harmonic transition-state theory on RPBE//rev-vdW-DF2 predicts that the reaction Rh(Me-amd)(CO)2* + O* → Rh(CH3NC(CH3)NCH2)(CO)2* + OH* on Rh(111) (Me-amd: N,N'-dimethylacetamidinate) has a log₁₀(k1/s⁻¹), forward step, per site with θ = 1 for each adsorbed reactant, T = 200 °C of -0.4, a log₁₀(k1/s⁻¹), forward step, per site with θ = 1 for each adsorbed reactant, T = 300 °C of 1.9 and a log₁₀(k1/s⁻¹), forward step, per site with θ = 1 for each adsorbed reactant, T = 400 °C of 3.5.